Computed values

formula & system & method & remark & result \\
\hline
Ga2SSe bilayer of GaSe-type layers in AbbA CbbC stacking, the lower layer Se-Ga-Ga-S and the upper S-Ga-Ga-Se from the bottom & stacking written from the bottom layer up, anion sites capitalized & rev-vdW-DF2 & not checked against measurements & rigid-layer shear mode frequency 16.3 1/cm; interlayer breathing mode frequency in the rigid-layer approximation 26.4 1/cm \\
CdI2-type ZnCl2 on PtS2 in antiparallel AbC AcB stacking & anion positions in capital letters, lowest plane first, strained to remove the lattice mismatch & r²SCAN+rVV10 & not checked against measurements; rough, as the fitted sliding curve is poor & rigid-layer shear mode frequency 17.1 1/cm \\
bilayer MgI2 at 0° twist with the stacking sequence AbC AbC & stacking written from the bottom layer up, anion sites capitalized & rev-vdW-DF2 & not checked against measurements & rigid-layer shear mode frequency 13.1 1/cm; interlayer breathing mode frequency in the rigid-layer approximation 25.8 1/cm \\
parallel bilayer of CdI2-type ZnBr2 on GaSe in AbbA BcA stacking & anion positions in capital letters, lowest plane first, strained to remove the lattice mismatch & r²SCAN+rVV10 & not checked against measurements; rough, as the fitted sliding curve is poor & rigid-layer shear mode frequency 12.9 1/cm \\